Computed values

Task: estimate the transition-state theory on rev-vdW-DF2//r2SCAN+rVV10 result for the reaction O-H* + HfCl4 → O-HfCl3* + HCl at a full inhibitor layer of aniline (bound by aniline + OH* → C6H6N* + H2O; 4.9 per nm²), less one molecule per cell, on hydroxylated wurtzite ZnO(0001) (5.6 bridging OH/nm²) (1.44 nm² cell, gas at 10 Pa) (remark: not checked against measurements; from a constrained structure, not a true saddle; the polar slab has an unscreened field; the reference layer relaxed to a lower form; the true top may be higher; with estimated vibrations).
Answer: log10 of the forward rate constant from the adsorbed state (s⁻¹) at 250 °C -2.3

Q: What does transition-state theory on ωB97M-V//r2SCAN+rVV10 give for the reaction Si3H8 → SiH(SiH3)2* + H* (opening one of the surface's Si-Ge bonds) on (2×1)-reconstructed Si$_{0.5}$Ge$_{0.5}$(100) with each dimer atom capped by one H (1.22 nm² cell, gas at 10 Pa) (remark: r2SCAN+rVV10 missed its lab check on sticking probabilities; one random arrangement of the alloy; with estimated vibrations)?
A: The log10 of the forward rate constant from the adsorbed state (s⁻¹) at 250 °C is -8.1.

Task: estimate the transition-state theory on rev-vdW-DF2//r2SCAN+rVV10 result for the reaction Si-H* + Hf(MeCp)2Me(OMe) → Si-Hf(MeCp)2Me* + MeOH (Hf(MeCp)2Me(OMe) = methoxo(methyl)bis(methylcyclopentadienyl)hafnium) on (110)-oriented silicon terminated with one hydrogen per topmost surface atom (1.25 nm² cell, gas at 10 Pa) (remark: this method missed its lab check on sticking probabilities; a lower path may exist; the saddle may be that of another motion; with estimated vibrations).
Answer: log10 of the forward rate constant from the adsorbed state (s⁻¹) at 250 °C -10.0

Q: What does transition-state theory on ωB97M-V//r2SCAN+rVV10 give for the reaction Hf(MeCp)2Me(OMe) → Hf(MeCp)2(OMe)* + Me* (opening one of the surface's Si-N bonds; Hf(MeCp)2Me(OMe) = methoxo(methyl)bis(methylcyclopentadienyl)hafnium) on a-Si$_{3}$N$_{4}$ surface at coverages of 4.3 nm⁻² for F and 4.3 nm⁻² for NH (1.16 nm² cell, gas at 10 Pa) (remark: r2SCAN+rVV10 missed its lab check on sticking probabilities; its edge-sharing tetrahedra may be unusually reactive; one patch of a glass that a learned potential made; the saddle may be that of another motion; the slab has a lower form; with estimated vibrations)?
A: The log10 of the forward rate constant from the adsorbed state (s⁻¹) at 250 °C is -2.3.

Task: estimate the transition-state theory on optB88-vdW//r2SCAN+rVV10 result for the reaction [C2H5S]* + HfCp(NMe2)3 → NMe2* + [C2H5S]Hf(C5H5)(NMe2)2 (HfCp(NMe2)3 = (cyclopentadienyl)tris(dimethylamido)hafnium) at a full inhibitor layer of ethanethiol (bound by EtSH → C2H5S* + ½ H2; 6.1 per nm²) on bare W(110) surface (1.48 nm² cell, gas at 10 Pa) (remark: not checked against measurements; from a constrained structure, not a true saddle; with estimated vibrations).
Answer: log10 of the forward rate constant from the adsorbed state (s⁻¹) at 250 °C -54.8

Q: What does transition-state theory on optB88-vdW//r2SCAN+rVV10 give for the reaction O-H* + WF6 → O-WF5* + HF at a full inhibitor layer of (dimethylamino)trimethylsilane (bound by SiMe3(NMe2) + H* → SiC3H9* + C2H7N; 2.7 per nm²) on amorphous Al$_{2}$O$_{3}$ film surface with an areal OH density of 7.2/nm² (1.11 nm² cell, gas at 10 Pa) (remark: not checked against measurements; one patch of a glass that a learned potential made; the slab has a lower form; with estimated vibrations)?
A: The log10 of the forward rate constant from the adsorbed state (s⁻¹) at 400 °C is -0.2.

Q: What does transition-state theory on optB88-vdW//r2SCAN+rVV10 give for the reaction Ru(tmm)(CO)3 → C7H5O3Ru* + H* (by C-H scission; Ru(tmm)(CO)3 = tricarbonyl(trimethylenemethane)ruthenium) at a full inhibitor layer of butylsilane (bound by SiH3(nBu) → SiC4H10* + H2; 6.3 per nm²), less one molecule per cell, on bare Ru(0001) (1.57 nm² cell, gas at 10 Pa) (remark: not checked against measurements; from a constrained structure, not a true saddle; the inhibitors move aside, over an unknown barrier; the reference layer relaxed to a lower form; with estimated vibrations)?
A: The log10 of the forward rate constant from the adsorbed state (s⁻¹) at 250 °C is -37.6.

Q: What does transition-state theory on optB88-vdW//r2SCAN+rVV10 give for the reaction Mo(NtBu)2(NMe2)* + H2 → MoH(NtBu)(NHtBu)(NMe2)* on a-Ta$_{2}$O$_{5}$ (4.7 OH/nm²) after the reaction O-H* + Mo(NtBu)2(NMe2)2 → O-Mo(NtBu)2(NMe2)* + HNMe2 (1.27 nm² cell, gas at 10 Pa) (remark: not checked against measurements; one patch of a glass that a learned potential made; the reference surface relaxed to a lower form; the slab has a lower form; with estimated vibrations)?
A: The log10 of the forward rate constant from the adsorbed state (s⁻¹) at 250 °C is -4.2.

Task: estimate the transition-state theory on optB88-vdW//r2SCAN+rVV10 result for the reaction Si-H* + Ru(dmbd)(CO)3 → Si-Ru(CO)3(dmbd·H)* (Ru(dmbd)(CO)3 = tricarbonyl(2,3-dimethylbutadiene)ruthenium) on SiC (4H polytype, (0001) surface, one H bound to each top Si) (0.98 nm² cell, gas at 10 Pa) (remark: r2SCAN+rVV10 missed its lab check on sticking probabilities; on the hexagonally stacked one of this polytype's two terraces; with estimated vibrations).
Answer: log10 of the forward rate constant from the adsorbed state (s⁻¹) at 250 °C -7.7

Q: What does transition-state theory on HSE06-D3(BJ)//r2SCAN+rVV10 give for the reaction O-[C3H9Si]* + Cu(dmap)2 → O-Cu(dmap)* + [C3H9Si]dmap (Cu(dmap)2 = bis(1-dimethylamino-2-propoxo)copper) at a full inhibitor layer of (dimethylamino)trimethylsilane (bound by SiMe3(NMe2) + H* → SiC3H9* + C2H7N; 2.8 per nm²), less one molecule per cell, on amorphous SiO$_{2}$ film surface with an areal OH density of 4.1/nm² (1.45 nm² cell, gas at 10 Pa) (remark: not checked against measurements; an unconfirmed saddle; one patch of a glass that a learned potential made; the slab has a lower form; with estimated vibrations)?
A: The log10 of the forward rate constant from the adsorbed state (s⁻¹) at 250 °C is -9.4.

Q: What does transition-state theory on optB88-vdW//r2SCAN+rVV10 give for the reaction Ru(PhEt)(Et-chd·H)* + H2 → Ru(Et-chd·H)(H2)* + PhEt (with further changes of bonds) on amorphous HfO2 with 6.7 OH per nm², carrying the product of O-H* + Ru(PhEt)(Et-chd) → O-Ru(PhEt)(Et-chd·H)* (1.19 nm² cell, gas at 10 Pa) (remark: not checked against measurements; a lower path may exist; one patch of a glass that a learned potential made; the precursor's own reaction is doubtful; the saddle covers only part of the step; with estimated vibrations)?
A: The log10 of the forward rate constant from the adsorbed state (s⁻¹) at 250 °C is -0.5.

Q: What does transition-state theory on optB88-vdW//r2SCAN+rVV10 give for the reaction SiH3(NSi2H6) → SiH3* + NSi2H6* at a full inhibitor layer of aniline (bound by aniline → C6H6N* + ½ H2; 5.4 per nm²) on bare Cu(111) surface (1.48 nm² cell, gas at 10 Pa) (remark: not checked against measurements; from a constrained structure, not a true saddle; the top may be a constrained point on the way into the layer; with estimated vibrations)?
A: The log10 of the forward rate constant from the adsorbed state (s⁻¹) at 250 °C is -43.6.